Formula  Space group  Case  Functional  Result
tetragonal PdIn2  I4/mcm  (100) surface plane, film thickness 6.5 Å  HSE06  calculated energy gap 0.00 eV
cubic LiZrRhSn  F-43m  neutral Sn vacancy (V_Sn), 32-atom supercell  HSE06  calculated maximum gap around the Fermi energy 0.841 eV; calculated E_LUMO − E_HOMO 0.000 eV
tetragonal Sr2Zn3Ga4Si  P-4m2  neutral interstitial Si (Si_i), 30-atom supercell, elemental reference states  r²SCAN  formation energy E_f 2.32 eV
MgAl2O4  I41/amd  As substituting for Mg, 1 in 4  DD-r2SCANH  calculated maximum gap around the Fermi energy 3.713 eV; calculated E_LUMO − E_HOMO 3.713 eV; total magnetization of the cell 1 Bohr magnetons; largest local spin magnetic moment μ_spin 0.439 Bohr magnetons